Calculated properties

formula & space group & system & method & remark & result & experiment \\
\hline
trigonal CoAgCu2Al6 & P3m1 & neutral antisite cobalt on the copper sublattice (next to 8 Al and 3 Co), 30-site supercell, all Δμ = 0 relative to the elemental phases & SevenNet-l3i5 (machine-learned potential) & - & defect formation energy -1.10 eV & - \\
WTe2 & - & sheet & Stillinger-Weber (force field) & - & average two-dimensional elastic modulus E_2D 83.63 N/m & - \\
orthorhombic Li4GeO4 & Cmcm & neutral germanium vacancy, 36-site supercell, all Δμ = 0 relative to the elemental phases & AM05 & doubtful: it includes the strain energy of another functional's geometry & defect formation energy 12.02 eV & - \\
monoclinic Fe3Ni2 & C2/m & - & PBE & - & average DOS within approximately ±0.4 eV of the Fermi level 1.052 states/eV per atom; spin polarisation near the Fermi level -49.79 %; maximum local spin moment 2.627 Bohr magnetons & Fe0.6Ni0.4 (alloy, Fm-3m): ordered moment 2.44 μB (polycrystal, for Fe, 298 K, disordered, neutron scattering) \\